We ran RPBE//r2SCAN+rVV10 on the removal of one surface atom as SiF4(g) on initially bare CoSi2(111), ending in a Si-Co-Si trilayer, after adsorbing 3.6 F per nm² (in-plane supercell area: 1.10 nm2) (remark: not checked against measurements; an upper bound) and found that its E_removal (easiest site found, any ligands from the surface) is -0.20 eV.
When the removal of one surface atom as H2O(g) on (111) surface of cubic bixbyite Y2O3, initially clean, following adsorption of 9.3 HCl nm⁻² (in-plane supercell area: 1.94 nm2) is calculated with HSE06//r2SCAN+rVV10 (remark: not checked against measurements; a rebuilt layer, which a real surface needn't reach; an upper bound), the E_removal (easiest site found, any ligands from the surface) is 0.61 eV.
We ran rev-vdW-DF2//r2SCAN+rVV10 on the removal of one surface atom as CuCl2(g) on initially unpassivated copper (110) surface with chlorine adsorbed to an areal density of 2.8 atoms/nm² (in-plane supercell area: 0.72 nm2) (remark: not checked against measurements; an upper bound) and found that its E_removal (easiest site found, any ligands from the surface) is 4.36 eV.
We ran r2SCAN+rVV10 on the removal of one surface atom as H2O(g) on reconstructed fluorinated wurtzite ZnO(10-10) surface bearing F, after adsorption of 6.0 HF molecules per nm² (in-plane supercell area: 1.34 nm2) (remark: not checked against measurements; a rebuilt layer, which a real surface needn't reach; an upper bound) and found that its E_removal (easiest site found, any ligands from the surface) is 2.34 eV.
When the removal of one surface atom as TiO(g) on O-adsorbed TiN(100) (θ = 1.4 O/nm², initially adsorbate-free surface) (in-plane supercell area: 0.71 nm2) is calculated with rev-vdW-DF2//r2SCAN+rVV10 (remark: not checked against measurements; a rebuilt layer, which a real surface needn't reach; an upper bound), the E_removal (easiest site found, any ligands from the surface) is 7.20 eV.
When the removal of one surface atom as SiCl2(g) on Si(111) bearing one H per top Si atom, following adsorption of 2.6 HCl per nm² (in-plane supercell area: 1.15 nm2) is calculated with rev-vdW-DF2//r2SCAN+rVV10 (remark: not checked against measurements; a rebuilt layer, which a real surface needn't reach; an upper bound), the E_removal (easiest site found, any ligands from the surface) is 1.72 eV.
When the removal of one surface atom as GeBr2(g) on HBr adsorbed on clean Ge(100)-p(2×2) with tilted dimers, 6.3 molecules nm⁻² (in-plane supercell area: 1.28 nm2) is calculated with rev-vdW-DF2//r2SCAN+rVV10 (remark: not checked against measurements; a rebuilt layer, which a real surface needn't reach; an upper bound), the E_removal (easiest site found, any ligands from the surface) is 1.34 eV.
When the removal of one surface atom as AlF3(g) on initially bare AlN(10-10), after replacing 3.2 N per nm² by 3 F each (0.93 nm² cell) is calculated with HSE06//r2SCAN+rVV10 (remark: not checked against measurements; an upper bound), the E_removal (easiest site found, any ligands from the surface) is 6.06 eV.
We ran RPBE//r2SCAN+rVV10 on the removal of one surface atom as SiCl(g) on initially bare Si0.5Ge0.5(100), with buckled dimers (p(2×2)), after adsorbing 3.3 HCl per nm² (in-plane supercell area: 1.23 nm2) (remark: not checked against measurements; an upper bound; one random arrangement of the alloy) and found that its E_removal (easiest site found, any ligands from the surface) is 4.53 eV.
When the removal of one surface atom as H2O(g) on α-cristobalite SiO2(101) precovered with 4.9 F/nm², with a further 4.9 HF/nm² adsorbed (in-plane supercell area: 1.63 nm2) is calculated with RPBE//r2SCAN+rVV10 (remark: not checked against measurements; a rebuilt layer, which a real surface needn't reach; an upper bound), the E_removal (easiest site found, any ligands from the surface) is -0.18 eV.
When the removal of one surface atom as HfCl4(g) on restructured clean m-HfO2(001) after adsorption of 5.7 HCl molecules per nm² (in-plane supercell area: 1.05 nm2) is calculated with RPBE//r2SCAN+rVV10 (remark: not checked against measurements; a rebuilt layer, which a real surface needn't reach; an upper bound), the E_removal (easiest site found, any ligands from the surface) is 0.35 eV.
We ran rev-vdW-DF2//r2SCAN+rVV10 on the removal of one surface atom as AlH3(g) on initially unpassivated aluminum (111) surface with hydrogen adsorbed to an areal density of 21.8 atoms/nm² (in-plane supercell area: 0.83 nm2) (remark: not checked against measurements; a rebuilt layer, which a real surface needn't reach; an upper bound) and found that its E_removal (easiest site found, any ligands from the surface) is 1.87 eV.
When the removal of one surface atom as H2O(g) on fluorinated α-Al2O3(0001) (15.3 bridging F/nm²) after adsorption of 1.5 HF/nm² (in-plane supercell area: 1.37 nm2) is calculated with RPBE//r2SCAN+rVV10 (remark: not checked against measurements; a rebuilt layer, which a real surface needn't reach; an upper bound), the E_removal (easiest site found, any ligands from the surface) is 0.50 eV.
When the removal of one surface atom as SnCl4(g) on hydroxylated rutile SnO2(110), with 4.7 terminal OH and 4.7 bridging OH per nm², after adsorbing 6.2 HCl per nm² (in-plane supercell area: 1.29 nm2) is calculated with HSE06//r2SCAN+rVV10 (remark: not checked against measurements; an upper bound; sensitive to the slab's thickness), the E_removal (easiest site found, any ligands from the surface) is 3.93 eV.
When the removal of one surface atom as NiI2(g) on (010) surface of NiSi (indexed in Pnma with b as the shortest axis), initially clean, following adsorption of 7.1 iodine atoms per nm² (in-plane supercell area: 1.13 nm2) is calculated with rev-vdW-DF2//r2SCAN+rVV10 (remark: not checked against measurements; a rebuilt layer, which a real surface needn't reach; an upper bound; the starting surface has a lower form), the E_removal (easiest site found, any ligands from the surface) is 4.15 eV.
We ran rev-vdW-DF2//r2SCAN+rVV10 on the removal of one surface atom as MoO3(g) on monolayer MoS2, after replacing 8.6 S per nm² by 2 O each (1.40 nm² cell) (remark: not checked against measurements; a rebuilt layer, which a real surface needn't reach; an upper bound) and found that its E_removal (easiest site found, any ligands from the surface) is 4.54 eV.
We ran r2SCAN+rVV10 on the removal of one surface atom as RuCl4(g) on initially unpassivated ruthenium (0001) surface with chlorine adsorbed to an areal density of 11.9 atoms/nm² (in-plane supercell area: 0.76 nm2) (remark: not checked against measurements; an upper bound) and found that its E_removal (easiest site found, any ligands from the surface) is 4.27 eV.
When the removal of one surface atom as IrH(g) on initially unpassivated iridium (111) surface with hydrogen adsorbed to an areal density of 1.3 atoms/nm² (in-plane supercell area: 0.76 nm2) is calculated with rev-vdW-DF2//r2SCAN+rVV10 (remark: not checked against measurements; an upper bound), the E_removal (easiest site found, any ligands from the surface) is 8.68 eV.
We ran RPBE//r2SCAN+rVV10 on the removal of one surface atom as H2O(g) on restructured amorphous InGaZnO4 surface bearing OH groups following uptake of 6.9 HF per nm² (in-plane supercell area: 1.16 nm2) (remark: not checked against measurements; a rebuilt layer, which a real surface needn't reach; an upper bound; one patch of a glass that a learned potential made) and found that its E_removal (easiest site found, any ligands from the surface) is 0.59 eV.
When the removal of one surface atom as AlO(g) on initially bare NiAl(110), after adsorbing 13.0 O per nm² (0.92 nm² cell) is calculated with r2SCAN+rVV10 (remark: not checked against measurements; a rebuilt layer, which a real surface needn't reach; an upper bound; r2SCAN+rVV10's magnetism here may be an artefact), the E_removal (easiest site found, any ligands from the surface) is 7.75 eV.
We ran r2SCAN+rVV10 on the removal of one surface atom as Mo(g) on initially unpassivated molybdenum (100) surface with sulfur adsorbed to an areal density of 2.5 atoms/nm² (in-plane supercell area: 0.79 nm2) (remark: not checked against measurements; an upper bound; r2SCAN+rVV10's magnetism here may be an artefact) and found that its E_removal (easiest site found, any ligands from the surface) is 6.58 eV.
We ran r2SCAN+rVV10 on the removal of one surface atom as GaF3(g) on hydroxylated β-Ga2O3(010) surface (5.8 terminal OH nm⁻², 5.8 bridging OH nm⁻²) after substitution of F for 11.6 OH nm⁻² (in-plane supercell area: 1.37 nm2) (remark: not checked against measurements; a rebuilt layer, which a real surface needn't reach; an upper bound) and found that its E_removal (easiest site found, any ligands from the surface) is 5.27 eV.
We ran RPBE//r2SCAN+rVV10 on the removal of one surface atom as SiF4(g) on F-substituted β-Si3N4(0001) (6.0 F/nm² and 6.0 NH/nm² before substitution, 2.7 N/nm² removed, 3 F added per N removed) (in-plane supercell area: 1.50 nm2) (remark: not checked against measurements; a rebuilt layer, which a real surface needn't reach; an upper bound; this coverage is unstable against its neighbours, or a lower structure was missed) and found that its E_removal (easiest site found, any ligands from the surface) is 1.78 eV.
We ran r2SCAN+rVV10 on the removal of one surface atom as H2O(g) on bixbyite-type In2O3(111) prehydroxylated with 3.4 OH/nm² in bridge sites, after uptake of 2.3 HF/nm² (in-plane supercell area: 1.78 nm2) (remark: not checked against measurements; a rebuilt layer, which a real surface needn't reach; an upper bound) and found that its E_removal (easiest site found, any ligands from the surface) is 1.38 eV.